{"compound": "bare NiSi(010), in the setting Pnma, whose b is the shortest axis", "system": "surface Ni atom (bonded to 5 Si, and to C and Ni of the adsorbate; 0.3 Å above the adsorbate-free surface's top heavy atom) beside intact adsorbed Ni(CO)4, coverage 0.89 per nm²", "method": "PBEsol ΔSCF on r2SCAN+rVV10 geometries", "remark": "its lab check passed, but had no case like this; the thin slab distorts; the surface is metastable, as it has a lower form; partly dissociated, with a bond stretched by over 18%; at best metastable, as a reacted form is lower", "Ni 2p3/2 BE shift from the substrate signal [eV]": -0.30}